DFT results

Calculations on interstitial N diffusion in MoP in P-6m2, hexagonal (highest TS for 3D diffusion, N coordination: 1 P + 1 Mo, off-lattice host P) with r2SCAN yield a d_min(N-P) of 1.58 Å, a d_min(N-Mo) of 1.91 Å, an off-centre distance of nitrogen from the closest ideal phosphorus site (vacated) of 0.79 Å and a jump length of N of 1.27 Å.